Calculated properties

Pd₃Pt₃Mo (P6₃/m) / DFT (r2SCAN) / N(E) within ~0.4 eV of EF: 0.826 states/eV per atom
GaMnGe (P4/nmm) / AM05 / N(E) within ~0.4 eV of EF: 0.604 states/eV per atom / spin polarization near EF: -2.98 % / highest spin magnetic moment among all atomic sites: 2.353 μ_B [lab value: ordered moment 1.66 μB (Cu2Sb type, for Mn, M(I) site)]
La5Au (P4/mmm), Zr substituting for La (next to 12 La), 1 in 20 / revTPSS / N(E) within ~0.4 eV of EF: 1.338 states/eV per atom
Fe7Ir (I4/mmm), neutral Fe-on-Ir antisite, 32-atom cell / DFT (r2SCAN) / N(E) within ~0.4 eV of EF: 0.693 states/eV per atom / spin polarization near EF: -54.63 % / net magnetic moment of the simulation cell (spin only): 81.39 μ_B / highest spin magnetic moment among all atomic sites: 2.871 μ_B
Nb₂TaC₂ (R3̄m), Sc_Nb, 1 in every 14 substituted / r²SCAN+SOC / N(E) within ~0.4 eV of EF: 0.335 states/eV per atom
CrAgTeF₂ (P2/m) / vdW-DF2 / N(E) within ~0.4 eV of EF: 0.237 states/eV per atom / spin polarization near EF: 47.70 % / highest spin magnetic moment among all atomic sites: 3.164 μ_B
Sr10Si10O (C2/m), Ca substituting for Sr (14-fold site), 1 in 20 / rMS-RPBEl / N(E) within ~0.4 eV of EF: 0.284 states/eV per atom
2H-TaS₂ / DFT-LDA / N(E) within ~0.4 eV of EF: 0.655 states/eV per atom
1T-VS2 (P-3m1), W substituting for V, 1 in 9 / DFT-LDA / N(E) within ~0.4 eV of EF: 0.586 states/eV per atom / net magnetic moment of the simulation cell (spin only): 0.009 μ_B / highest spin magnetic moment among all atomic sites: 0.002 μ_B
Al₃Ga₅N₆As₂ (P3m1), neutral As_Ga (site 5 of 5), supercell of 48 atoms / r²SCAN+SOC / N(E) within ~0.4 eV of EF: 0.077 states/eV per atom
L12 Cu₃Au (Pm3̄m) / AM05 / N(E) within ~0.4 eV of EF: 0.296 states/eV per atom
InNiNb₄C₂ (P6̄m2), Pt_Ni, 1 in every 4 substituted / DFT (PBEsol) / N(E) within ~0.4 eV of EF: 0.494 states/eV per atom
NiCo₃Ge₈ (C2) / HSEsol / N(E) within ~0.4 eV of EF: 0.240 states/eV per atom
Pt2Al3 (P-3m1), neutral Pt-on-Al antisite (11-fold site), 45-atom cell / DFT (r2SCAN) / N(E) within ~0.4 eV of EF: 0.230 states/eV per atom
Ni₄Pd₂PtFe (Pmmm), Ga_Ni (next to 4 Ni, 4 Pd and 4 Pt), 1 in every 16 substituted / DFT (PBEsol) / N(E) within ~0.4 eV of EF: 1.124 states/eV per atom / spin polarization near EF: -42.74 % / highest spin magnetic moment among all atomic sites: 3.001 μ_B
Tl2Fe3S4 (Ibam), Zn substituting for Tl, 25% Zn / DFT (PBEsol) / N(E) within ~0.4 eV of EF: 0.660 states/eV per atom / spin polarization near EF: 3.51 % / net magnetic moment of the simulation cell (spin only): 3.328 μ_B / highest spin magnetic moment among all atomic sites: 1.321 μ_B